crystal & space group & theory & N(EF) including spin-orbit coupling [per eV per atom] \\
\hline
pyrite-type copper ditelluride & - & DFT-r2SCAN & 0.60 \\
MnTh2N3 & Immm & DFT-r2SCAN & 0.25 \\